First-principles data

Task: estimate the HSE06 result for Ag3Sc2Au2Zn in P-4m2.
Answer: near-Fermi-level density of states (DOS, window half-width ≈ 0.2 eV) 0.328 states/eV per atom

Task: estimate the WC result for CoGe2Al6 in P-62m.
Answer: near-Fermi-level density of states (DOS, window half-width ≈ 0.2 eV) 0.218 states/eV per atom

Task: estimate the LDA result for TaTiCrRu in P4mm.
Answer: near-Fermi-level density of states (DOS, window half-width ≈ 0.2 eV) 0.815 states/eV per atom, mean Fermi speed 3.391 10⁵ m/s and largest local magnetic moment (spin contribution) 0.068 μB

Q: What does MS0 give for Y2ZnIn in P4/mmm (under uniaxial strain of -2.4% in the [001] direction)?
A: The near-Fermi-level density of states (DOS, window half-width ≈ 0.2 eV) is 0.659 states/eV per atom, the mean Fermi speed is 3.571 10⁵ m/s, the strain-induced change in total energy is 3.256 meV/atom and the longitudinal stress in uniaxial tension (+) or compression (−) is -1.707 GPa.

Q: What does revTPSS give for Ir2Cu3Al3 in P-62m?
A: The near-Fermi-level density of states (DOS, window half-width ≈ 0.2 eV) is 0.273 states/eV per atom.

Q: What does PBEsol give for Ta2Ti3Mn in R-3m?
A: The near-Fermi-level density of states (DOS, window half-width ≈ 0.2 eV) is 0.843 states/eV per atom, the GH is 69.84 GPa, the VRH-averaged elastic modulus E is 184.6 GPa, the C11 is 259.4 GPa, the C12 is 103.4 GPa and the C13 is 135.8 GPa.

Task: estimate the PBEsol result for MgLaPd2Ge in I-4m2.
Answer: near-Fermi-level density of states (DOS, window half-width ≈ 0.2 eV) 0.667 states/eV per atom, GH 12.04 GPa, VRH-averaged elastic modulus E 34.68 GPa, C11 109.5 GPa, C12 89.92 GPa and C13 90.74 GPa

Task: estimate the OFR2 result for MgSc2Al in Fm-3m (constrained to the MgY2Al lattice).
Answer: near-Fermi-level density of states (DOS, window half-width ≈ 0.2 eV) 0.788 states/eV per atom and mean Fermi speed 3.149 10⁵ m/s

Q: What does WC give for ScZrIr2 in Cmmm?
A: The near-Fermi-level density of states (DOS, window half-width ≈ 0.2 eV) is 0.533 states/eV per atom and the mean Fermi speed is 5.332 10⁵ m/s.

Q: What does r2SCAN give for TaW2 in Cmme?
A: The near-Fermi-level density of states (DOS, window half-width ≈ 0.2 eV) is 0.506 states/eV per atom, the directionally averaged bare plasma frequency is 6.248 eV and the direction-averaged ρλ is 9.860 10⁻¹⁶ Ω m².

Task: estimate the WC result for Ti6InGa in P-6m2.
Answer: near-Fermi-level density of states (DOS, window half-width ≈ 0.2 eV) 0.976 states/eV per atom

Q: What does HSE06 give for Zr2InAl in P4/mmm (-0.5% biaxial strain in the (100) plane)?
A: The near-Fermi-level density of states (DOS, window half-width ≈ 0.2 eV) is 0.507 states/eV per atom, the mean Fermi speed is 5.169 10⁵ m/s, the strain-induced change in total energy is 0.779 meV/atom and the average in-plane stress (σxx + σyy)/2 (tensile > 0) is -1.070 GPa.

Q: What does OFR2 give for CoTeI in Pmmn?
A: The near-Fermi-level density of states (DOS, window half-width ≈ 0.2 eV) is 0.406 states/eV per atom.

Task: estimate the r2SCAN+D4 result for CuMg3Zn2 in Amm2.
Answer: near-Fermi-level density of states (DOS, window half-width ≈ 0.2 eV) 0.290 states/eV per atom

Q: What does TPSS give for Ti4Co3Cu in Pmmm?
A: The near-Fermi-level density of states (DOS, window half-width ≈ 0.2 eV) is 0.859 states/eV per atom, the spin polarization near EF is 46.20 % and the largest local magnetic moment (spin contribution) is 0.985 μB.

Q: What does r2SCAN give for SrPd2SiP in I4mm?
A: The near-Fermi-level density of states (DOS, window half-width ≈ 0.2 eV) is 0.413 states/eV per atom.

Task: estimate the PBEsol result for TiMo3 in P4/mmm.
Answer: near-Fermi-level density of states (DOS, window half-width ≈ 0.2 eV) 0.759 states/eV per atom, mean Fermi speed 5.740 10⁵ m/s, directionally averaged bare plasma frequency 7.617 eV, bare in-plane plasma frequency ωp,ab 7.560 eV, free-carrier plasma energy in the c direction 7.729 eV and direction-averaged ρλ 6.240 10⁻¹⁶ Ω m²

Q: What does r2SCAN give for W2SiGe in Pmmm (constrained to the Ti2SiGe lattice)?
A: The near-Fermi-level density of states (DOS, window half-width ≈ 0.2 eV) is 0.717 states/eV per atom, the mean Fermi speed is 5.638 10⁵ m/s, the directionally averaged bare plasma frequency is 8.033 eV and the direction-averaged ρλ is 5.696 10⁻¹⁶ Ω m².

Q: What does AM05 give for MoPt2-type WPt2 (pressure: 4 GPa)?
A: The near-Fermi-level density of states (DOS, window half-width ≈ 0.2 eV) is 0.536 states/eV per atom and the mean Fermi speed is 5.818 10⁵ m/s.

Q: What does r2SCAN-L give for Sc3AlO in Pm-3m (constrained to the Sc3GaO lattice)?
A: The near-Fermi-level density of states (DOS, window half-width ≈ 0.2 eV) is 0.660 states/eV per atom.

Task: estimate the r2SCAN result for Zr2VGa3 in R-3m.
Answer: near-Fermi-level density of states (DOS, window half-width ≈ 0.2 eV) 0.625 states/eV per atom, spin polarization near EF -0.63 % and largest local magnetic moment (spin contribution) 1.290 μB

Q: What does WC give for Hf2VAu in P4/mmm (constrained to the Ti2VAu lattice)?
A: The near-Fermi-level density of states (DOS, window half-width ≈ 0.2 eV) is 0.911 states/eV per atom and the mean Fermi speed is 3.724 10⁵ m/s.

Task: estimate the r2SCAN result for MgLa4Zn in P4/mmm.
Answer: near-Fermi-level density of states (DOS, window half-width ≈ 0.2 eV) 1.267 states/eV per atom, directionally averaged bare plasma frequency 3.816 eV, bare in-plane plasma frequency ωp,ab 4.311 eV, free-carrier plasma energy in the c direction 2.550 eV, direction-averaged ρλ 12.75 10⁻¹⁶ Ω m² and in-plane ρλ product 10.47 10⁻¹⁶ Ω m²

Q: What does MS2 give for LuPtGe3 in I4mm?
A: The near-Fermi-level density of states (DOS, window half-width ≈ 0.2 eV) is 0.303 states/eV per atom.